tetragonal BeCdGe$_2$P$_4$ (I-4), (100) surface, terminated by half a plane of P, with P beneath
functional: r²SCAN
Δz of surface P (positive away from the slab center): -0.09 Å

Co2Si-type Sr$_2$Ge, (101) surface, SrGe-terminated, with Sr beneath
functional: r²SCAN
surface energy per unit area: 0.74 J/m2